First-principles data

formula  symmetry  method  remark  E_mix (ref. Nb₃Co₈ and Nb₃Ni₈, both C2/m) [meV per atom]
monoclinic Ni₅Co₃Nb₃  Cm  LDA  doubtful: it includes the strain energy of another functional's geometry  6.605